Computed values

We ran r2SCAN ΔSCF on r2SCAN+rVV10 geometries on a surface Al atom (bonded to 3 N, and to C of the adsorbate; 1.7 Å below the adsorbate-free surface's top heavy atom; Al-N 1.90 to 1.91 Å, Al-adsorbate C 2.08 Å) beside intact adsorbed GaMe3 on AlN(0001) with 0.75 F per top-layer Al atom (coverage 1.00 per nm²) (remark: its lab check passed, but had no case like this; the slab has an unscreened polarization field; at best metastable, as a reacted form is lower; a bond of the surface opens) and found that its final-state term of ΔEB(Al 2p3/2) relative to the substrate peak is 0.04 eV.